HSE run on cubic Rb2HgBeF6 (Fm-3m, No. 225) finished: computed smallest valence-to-conduction band separation at the same k-point = 4.65 eV
HSE06+D3 run on GeSbH4Cl3 (P1) finished: computed smallest valence-to-conduction band separation at the same k-point = 3.12 eV, ρ = 3.04 g/cc
HSE run on orthorhombic (NH4)2B4O7·H2O (Fdd2, No. 43) finished: computed smallest valence-to-conduction band separation at the same k-point = 6.45 eV
HSE run on cubic Sr2HgPb (Fm-3m, No. 225) finished: computed smallest valence-to-conduction band separation at the same k-point = 0.35 eV